Simulation summary

Q: What does r2SCAN give for Ba2PtHfO6 [Fm-3m]?
A: The V/N is 13.7 A^3/atom.

Task: estimate the r2SCAN+rVV10 result for La6TcI10 [P-1].
Answer: V/N 41.6 A^3/atom

Q: What does r2SCAN give for orthorhombic ScTi4N6 [Cmcm]?
A: The V/N is 10.1 A^3/atom.

Q: What does r2SCAN+rVV10 give for monoclinic Rb2(SH)I [P21/m]?
A: The V/N is 34.6 A^3/atom.

Q: What does r2SCAN give for tetragonal Sc6CoCu [I4/mmm]?
A: The V/N is 20.9 A^3/atom.

Task: estimate the r2SCAN+rVV10 result for monoclinic RbScGeTe3 [P21/m].
Answer: V/N 34.0 A^3/atom

Q: What does r2SCAN give for tetragonal Zr2RuCu [P4/mmm]?
A: The V/N is 17.3 A^3/atom.

Task: estimate the r2SCAN+rVV10 result for trigonal BaCa2Te3 [P-3m1].
Answer: V/N 35.5 A^3/atom

Task: estimate the r2SCAN result for Ta4Nb3Au [Pmmm].
Answer: V/N 17.8 A^3/atom

Task: estimate the r2SCAN result for La2MgIn8 [P4/mmm].
Answer: V/N 27.0 A^3/atom

Q: What does r2SCAN give for CaZn2Al4 [Cmmm]?
A: The V/N is 18.2 A^3/atom.

Task: estimate the r2SCAN+rVV10 result for NaInTe [Cmcm].
Answer: V/N 31.4 A^3/atom